Calculated properties

OFR2 run on CrHfCN (P3m1) (remark: not the ground state; doubtful: it includes the strain energy of another functional's geometry) finished: formation enthalpy = -0.50 eV/atom
RPA@r2SCAN run on PtHfO4 (Cmmm) (remark: doubtful: it includes the strain energy of another functional's geometry) finished: formation enthalpy = -2.10 eV/atom
PET-OMAD-S (machine-learned potential) run on BiInTe3 (R3m) finished: formation enthalpy = -0.04 eV/atom
r2SCAN-L run on Pd2Pt2La4As3P (C2) (remark: doubtful: it includes the strain energy of another functional's geometry) finished: formation enthalpy = -1.36 eV/atom